Simulation summary

clean (110) surface of RuAl, surface Ru atom (bonded to 6 Al and 4 Ru, and to Ru of the adsorbate; 0.1 Å above the adsorbate-free surface's top heavy atom; Ru-Al 2.56 to 2.66 Å, Ru-Ru 2.97 to 3.07 Å, Ru-adsorbate Ru 2.35 Å) beside intact adsorbed (benzene)(1,3-cyclohexadiene)ruthenium, surface coverage 1.00 nm⁻²; PBEsol ΔSCF on r2SCAN+rVV10 geometries (remark: its lab check passed, but had no case like this; partly dissociated, with a bond stretched by over 18%; at best metastable, as a reacted form is lower); core-level Ru 3d5/2 binding-energy shift (relative to the substrate's own line): 0.39 eV
Pt(111) surface with a 1/4 ML (2×2) oxygen overlayer in fcc hollow sites, Ru atom (in C10H9Ru; bonded to 10 C, and to Pt of the surface) of the adsorbed product of the step RuCp2 → C10H9Ru* + H* (RuCp2 dissociates at a C-H bond of a ring), surface coverage 0.94 nm⁻²; r2SCAN ΔSCF on r2SCAN+rVV10 geometries (remark: not checked against measurements; the program warned about the relaxation's electronic state; the product may have lower forms; less sure for a transition metal in a compound); core-level Ru 3d5/2 binding-energy shift (relative to Ru bonded to 10 C in gaseous RuCp2, after adding the adsorbate-free surface's work function): 0.62 eV; initial-state part of the Ru 3d5/2 shift (relative to Ru bonded to 10 C in gaseous RuCp2, after adding the adsorbate-free surface's work function): 3.32 eV; final-state (screening) part of the Ru 3d5/2 shift (relative to Ru bonded to 10 C in gaseous RuCp2, after adding the adsorbate-free surface's work function): -2.70 eV